PBE run on Zr2PbSrO6 (I-42m, No. 121), +1.5% biaxial strain in the (001) plane finished: hole effective mass (harmonic mean over directions) = 1.675 m_e
rSCAN run on HfPt5 (F-43m), at 10 GPa finished: average DOS within approximately ±0.2 eV of the Fermi level = 0.476 states/eV per atom
GFN1-xTB (tight binding) run on ZrTi3N4 (Imma) finished: atomic volume = 9.5 Å³/atom
r2SCAN run on Sc2Nb2AuAg (P1), P1 order finished: calculated band gap E_g = 0.00 eV
PBEsol run on yttrium sesquioxide (P-421c, No. 114) finished: E_form = -3.45 eV per atom [lab value: Y2O3 (Ia-3): formation enthalpy = -1905.3 kJ/mol (298 K)]
LAK run on HfWV2Si4 (Pm) finished: total magnetic moment per atom = 0.26 μB per atom
r2SCAN run on InBSb2 (R3m, No. 160) finished: atomic volume = 26.3 Å³/atom
LDA run on B4N3Sb (Pmm2, No. 25) (remark: doubtful: it includes the strain energy of another functional's geometry) finished: E_form = 0.02 eV per atom
PBEsol run on w-boron nitride (P63mc, No. 186), -1.6% biaxial strain in the (11-20) plane finished: a = 2.514 Å, c lattice constant = 4.138 Å, crystal density = 3.602 g cm⁻³, mean NN distance = 1.539 Å, minimum first-shell coordination distance d_min of N = 1.539 Å, longest N–neighbour distance in the first coordination sphere = 1.553 Å [lab value: unstrained BN (w-BN, P63mc): a = 2.55, c = 4.213 Å (298 K, X-ray structural analysis); unstrained BN (wurtzite, P63mc): density = 3.48 g/cm³ (300 K)]
PBEsol run on BiInSe2Te, sheet finished: work function φ = 5.79 eV
PBEsol run on Ti2CaPbO6 (P4/mmm, No. 123) finished: atomic volume = 11.7 Å³/atom
SevenNet-0 (machine-learned potential) run on antiperovskite InMn3C (Pm-3m, No. 221) finished: atomic volume = 12.3 Å³/atom
r2SCAN run on Pt (Im-3m) (remark: doubtful: it includes the strain energy of another functional's geometry) finished: energy relative to fcc = 94.11 meV per atom
LDA run on LuSi2TaO8 (I-4m2, No. 119) finished: average electron effective mass = 1.74 m_e
PBE+D3(BJ) run on ordered WSe1.25Te0.75 (P3m1, No. 156), -0.5% uniaxial strain along [1-100] finished: atomic volume = 21.3 Å³/atom
PBE run on TaZrTe4 (P2/m), on the lattice of TaPtTe4 finished: calculated band gap E_g = 0.00 eV